Simulation summary

Crystal & Case & Theory & Remark & Areal density of contacts from the film's O to the electrode's Hf [per nm²] & Shortest length of contacts from the film's O to the electrode's Hf [Å] & Mean length of contacts from the film's O to the electrode's Hf [Å] & Areal density of contacts from the film's Hf to the electrode's Hf [per nm²] & Shortest length of contacts from the film's Hf to the electrode's Hf [Å] & Mean length of contacts from the film's Hf to the electrode's Hf [Å] \\
\hline
(001)-oriented polar orthorhombic HfO$_{2}$ (space group Pca2_1) between short-circuited hafnium-terminated HfN(111) electrodes & 8 cation planes thick, rock-salt HfN strained to fit the film, abrupt single-domain model, polarization counted from cubic fluorite, at the interface that the polarization points toward & r2SCAN+rVV10 & not checked against measurements; the electrode is strained by up to 5.8% & 12.7 & 2.14 & 2.27 & 30.6 & 2.94 & 3.44 \\